formula, space group, system, functional, remark, result
Cs2Pd2Ag, R-3m, -, r²SCAN+rVV10, -, density 4.85 g cm⁻³; decomposition energy (negative if stable) 12 meV/atom; crystal binding energy relative to isolated atoms 2.75 eV atom⁻¹; density of states at the Fermi level 0.43 per eV per atom
CdSc2S4, "Fd-3m, #227", (310) slab, DFT (r2SCAN), -, surface formation energy 0.76 J/m^2
SrRuGe, "P4/nmm, #129", -, DFT (r2SCAN), -, V/N 23.2 A^3/atom
Sc2ZrO5, Pnma, -, DFT (r2SCAN), -, net spin moment 0.00 Bohr magnetons per atom
ordered Hg0.25Cd0.75Se, "P-43m, #215", "V_{Se}×, Se-rich", r²SCAN+rVV10, -, E_form 2.29 eV
Mg3NiRh2, "Cmmm, #65", -, DFT (r2SCAN), the magnetic order is undecided, net spin moment 0.00 Bohr magnetons per atom
antiperovskite Ni3InN, -, -, DFT (r2SCAN), -, calculated Eg 0.00 eV
HfO2, Pca21, interstitial Cu, DFT (r2SCAN), -, Cu–host binding energy for a single guest atom -5.47 eV; lattice volume expansion due to a single copper interstitial 9.8 Å^3; difference in total cell magnetic moment (with minus without one interstitial Cu atom) 1 μ_B